Calculated properties

bare (101) surface of anatase TiO2, ordered monolayer of the phosphonic acid C12H24F3O3P (R-PO(OH)2 → RPO3H* + H*, R = 12,12,12-trifluorododecyl, H* on a surface anion), 3.45 molecules per nm², 2 per cell by r2SCAN+rVV10 on rev-vdW-DF2 geometries (remark: this kind of calculation missed its lab check; such changes were mostly too negative) -> work function change upon coating (vacuum level shift, no band bending) 0.03 eV
monoclinic HfO2(010) between TiN(001) electrodes with 7.5 more O per nm², O vacancy (4.1 Å into the monoclinic HfO2(010) from the electrode's outer plane; nearest its centre are O at 0.2 Å, Hf at 2.0 Å and Hf at 2.0 Å) in a stack by PBEsol on r2SCAN geometries (remark: atoms' shifts narrowly missed their lab check; one small model of the interface; includes a wider rearrangement of the stack; atoms move off their sites; the defect has rebonded away from its first site; a lower structure may be missing) -> defect-induced initial-state O 1s core-level shift for one atom 0.2 Å from the defect center 0.02 eV, defect-induced ΔEB(Hf 4f) (initial state, one atom 2.0 Å from the defect center, lower of 2 distinct values there) 0.23 eV, defect-induced initial-state Hf 4f binding-energy shift for one atom 2.0 Å from the defect center (higher-valued of 2 site types at that distance) 0.35 eV, defect-induced initial-state Hf 4f core-level shift for one atom 2.1 Å from the defect center -0.14 eV, defect-induced initial-state O 1s core-level shift for one atom 2.4 Å from the defect center 0.32 eV, defect-induced initial-state O 1s core-level shift for one atom 2.5 Å from the defect center 0.18 eV
β-Si3N4(0001) with 6.0 NH2 and 6.0 NH per nm², etch step (*N)SiF3 + H2S(g) → *NH + SiF3(SH)(g) (H2S breaking the last Si-N back bond; once the site has reacted with 2 HF; the site also has a dative bond), 1.50 nm² cell by RPBE//r2SCAN+rVV10 (remark: not checked against measurements; the reference surface relaxed to a lower form) -> E_ads = E(surface + reactant) − E(surface) − E(reactant) 0.03 eV
hexagonal Si2V (P6222), unsupported (10-11) film with a thickness of 0.41 nm, made, 9 atomic layers, both faces Si-terminated and cut 0.60 Å above the next Si layer, 300 K, current along [11-2-3] by PBEsol on rescaled r2SCAN geometries (remark: not checked against measurements; very sensitive to the Fermi level) -> ballistic conductance per unit width for a Fermi level shift of -0.2 eV 2.17 G₀/nm, ballistic conductance per unit width for a Fermi level shift of -0.1 eV 1.64 G₀/nm, ballistic conductance per unit width for a Fermi level shift of +0.1 eV 1.26 G₀/nm, ballistic conductance per unit width for a Fermi level shift of +0.2 eV 1.58 G₀/nm
bare Ru(0001), band of the C-C stretch of CH3 bonded to C (one mode per cell) at the reacting site before the step Et* → CH2=CH2* + H* (earlier: Et is adsorbed alone), 1.0 nm² cell by rev-vdW-DF2 -> average length of the stretching bonds 1.542 Å
hydroxylated monoclinic HfO2(001), with 7.6 bridging OH per nm², reaction O-H* + Ta(NMe2)5 → O-Ta(NMe2)4* + HNMe2 (first ligand exchange), 1.06 nm² cell by r2SCAN+rVV10 (remark: crowded by its periodic images) -> TS distance between the H and N atoms that become bonded 1.36 Å, TS distance between the Ta and O atoms that become bonded 2.15 Å, transition-state interatomic distance of the O–H bond broken in the reaction 1.13 Å, transition-state interatomic distance of the Ta–N bond broken in the reaction 2.28 Å, lower bound on ν_imag at the transition state 299 cm-1
zincite (OZn), complex formed by silver incorporated on the zinc sublattice and aluminum incorporated on the zinc sublattice (Ag_Zn–Al_Zn), charge 0 by r2SCAN -> Bader partial charge q on one oxygen atom lying 3.7 Å from the defect center -1.23 e, Bader partial charge q on one zinc atom lying 4.2 Å from the defect center 1.27 e, mean Bader charge on 5 Zn atoms at 4.3 Å from the defect centre 1.27 e, Bader partial charge q on one zinc atom lying 4.9 Å from the defect center 1.27 e
perovskite SrHfO3 with 1 Zn and 2 Nb both substituting for Hf per 8 formula units, lowest arrangement found, stress-free, space group P-1, pseudocubic axes a ≤ b ≤ c, single domain at 0 K and fixed strain by PBEsol (remark: not checked against measurements) -> relative permittivity εr in the b direction from the D–E chord between ±1 MV/cm 41.5, b-axis polarization induced by an electric field of 1 MV/cm 3.58 μC/cm², stored energy density at 1 MV/cm along the b axis 1.78 J/cm³